First-principles data

| crystal | case | functional | remark | result |
|---|---|---|---|---|
| aqueous cleavage of the Si-N bond of Si(NHSiH3)3-NH2 (a cluster model of silicon nitride) by water (helped by NH4⁺) | explicit solvation by 3 further H2O, 1 mol dm⁻³ etchant, by an associative mechanism | PBE0-D3(BJ)/SMD//B3LYP-D4 | this method missed its lab check | Gibbs free energy of association of the separated reactants into the reactant complex at 25 °C 13.3 kJ mol⁻¹; free energy ΔG of the reaction intermediate referenced to infinitely separated reactants (adduct, 25 °C) 5.6 kJ mol⁻¹; Gibbs free energy of TS2 (Si–N bond cleavage) relative to the separated reactants at 25 °C 10.2 kJ mol⁻¹; Gibbs free energy of the product complex relative to the separated reactants at 25 °C -38.2 kJ mol⁻¹ |
| isolated neutral S–Ba diatomic system | head-on impact, CM-frame energies, lowest electronic state obtained | scalar-relativistic r2SCAN | not checked against measurements | minimum approach distance at an energy of 1000 eV 0.584 angstrom; minimum approach distance at an energy of 3000 eV 0.3942 angstrom |